Measurements on bulk Ni3Sn4 (C2/m) find a band gap of 0 eV (metallic, no gap). Within optB86b-vdW, the Ni₃Sn₄ (0001) surface (space group #166) (8.7 Å slab) is found to have a calculated E_g of 0.00 eV.

Within N12, neutral interstitial chlorine (Clᵢ) in CsCu₂Cl₂I (space group #11) (24-atom simulation cell) is found to have a total magnetic moment per cell of 0.978 Bohr magnetons and a largest local magnetic moment (spin contribution) of 0.145 Bohr magnetons.

Ti₂Pt₉In (space group #123) was studied in LDA, where its electronic DOS in a window of about ±0.4 eV centered on the Fermi energy equals 0.422 states/eV per atom.

A substitutional zinc impurity at the palladium site (Zn_Pd) (next to 6 Hg and 3 La) in LaPdHg (space group #157) (1/9 substitution) was studied in PET-OMat-S (machine-learned potential), where its substitution energy equals 0.86 eV.

When TaB2 (P6/mmm) is measured, a = 3.078 Å (hexagonal). AlB2-type TaB₂ was studied in r2SCAN, where its a-axis length equals 3.091 Å and its c equals 3.304 Å.

Within r2SCAN, a neutral Se-on-Te antisite (site 3 of 7) in Sn4Ge4SeTe7 (space group P1) (32-atom cell, from the pure elements) is found to have a defect formation energy of -0.17 eV.

the Ta₄SnC₂As (112̄0) surface (space group #187) (8.1 Å slab) was studied in HSE06 (remark: doubtful), where its electronic DOS in a window of about ±0.2 eV centered on the Fermi energy equals 0.347 states/eV per atom.

Within PBEsol, Hf₃ZrCo₄Ni₄Zn₄ (space group #215) is found to have an E_f of -0.35 eV/atom.